DFT results

r2SCAN meta-GGA run on η6-Cu5Sn4 finished: average volume per atom = 17 A^3/atom
HSE06 hybrid DFT run on pyrite-type MgSe2 in Pa-3, No. 205 finished: calculated direct band gap = 2.87 eV